Computed values

Compound  Symmetry  Method  Remark  Maximum zone-center phonon frequency (no LO-TO splitting) [cm^-1]
Ca3Cu2O4Br2  I4/mmm, No. 139  r2SCAN+rVV10  without LO-TO splitting  617